Within DFT-LDA, monoclinic Sc4CO (P2/m) (remark: doubtful: it includes the strain energy of another functional's geometry) is found to have an E_form of -1.38 eV/atom.
triclinic GaInZnTe3S (P1) was studied in MACE-MPA-0 (machine-learned potential), where its E_form equals -0.46 eV/atom.
Within PET-MAD-S 1.6+D3(BJ) (machine-learned potential), LiNbRhIn (F-43m) is found to have an E_form of -0.40 eV/atom.
monoclinic Sr2ZnPBi (P21/m) was studied in r2SCAN meta-GGA, where its E_form equals -1.00 eV/atom.
Within r²SCAN+D3(BJ), orthorhombic Sc3MgO (Pmmm) is found to have an E_form of -1.33 eV/atom.
monoclinic Ga3InAsSb3 (Pm) was studied in HSE06 hybrid DFT, where its E_form equals -0.25 eV/atom.
Within GGA-PBEsol, trigonal Zn3MgSe3Te (P3m1) is found to have an E_form of -0.71 eV/atom.
Within r²SCAN+SOC, tetragonal In2Ru4Lu5Y (I4/mmm) is found to have an E_form of -0.56 eV/atom.